* M-phase (P21/c) ZrO2 (001) film with 6 layers of metal ions and vacuum on both sides, bare 2×1 supercell of 54 Å² with 2 Nd substituting for Zr and 1 O vacancy, dopants in cation layer 2 from the surface: LDA on r²SCAN+rVV10 geometries (remark: the same calculation in r2SCAN+rVV10 missed its lab check; includes a lasting rearrangement of the host; the doped film is only metastable with the dopants in the middle; includes a rearrangement of a face with the dopants in the middle) segregation energy from the film's middle (negative if favorable) -0.522 eV per Nd